Computed values

[PET-OMat-S+D3(BJ) (machine-learned potential)] MgScSe2I (space group P2/m): formation energy per atom = -1.16 eV per atom
[PET-OMAD-S (machine-learned potential)] BiMg3 (space group Pm-3m, No. 221): formation energy per atom = -0.15 eV per atom
[PET-OMat-S (machine-learned potential)] NiMnCoFe (space group Pmmm, No. 47): formation energy per atom = 0.03 eV per atom
[PBE] CdZnO2 (space group Pmc21): formation energy per atom = -1.21 eV per atom
[PBEsol] Zn4S2SeTe (space group P3m1), P3m1 order with 30% unlike pairs (remark: doubtful: it includes the strain energy of another functional's geometry): formation energy per atom = -0.59 eV per atom
[LDA] B1 gallium arsenide: formation energy per atom = -0.06 eV per atom; vs experiment: GaAs (F-43m): formation enthalpy -71 kJ/mol (298 K)
[AM05] V3MnLi2O8 (space group P63mc, No. 186) (remark: doubtful: it includes the strain energy of another functional's geometry): formation energy per atom = -2.15 eV per atom
[PBEsol] Ga3ScCdMgO8 (space group R3m, No. 160): formation energy per atom = -2.25 eV per atom
[LDA] WMoP2Br2 (space group P-6m2, No. 187) (remark: doubtful: it includes the strain energy of another functional's geometry): formation energy per atom = -0.15 eV per atom
[rev-vdW-DF2] Ge2BiScS5 (space group P3m1, No. 156): formation energy per atom = -0.83 eV per atom
[PBEsol] TiZrCaPbO6 (space group F-43m, No. 216) (remark: doubtful: it includes the strain energy of another functional's geometry): formation energy per atom = -2.92 eV per atom
[SevenNet-l3i5 (machine-learned potential)] Ba3HfSn2O9 (space group P-3m1): formation energy per atom = -2.60 eV per atom
[PET-OMat-S (machine-learned potential)] CoNi2Si6 (space group P-3m1): formation energy per atom = -0.41 eV per atom
[PBEsol] nickeline (nickel arsenide) (space group P63/mmc, No. 194), P63/mmc before relaxation (remark: doubtful: it includes the strain energy of another functional's geometry): formation energy per atom = -0.31 eV per atom; vs experiment: formation enthalpy -73.3 kJ/mol (298.15 K)
[PBE] MoW2NbSi8 (space group Cmmm, No. 65) (remark: doubtful: it includes the strain energy of another functional's geometry): formation energy per atom = -0.40 eV per atom
[WC] YScInN3 (space group Imm2) (remark: doubtful: it includes the strain energy of another functional's geometry): formation energy per atom = -1.47 eV per atom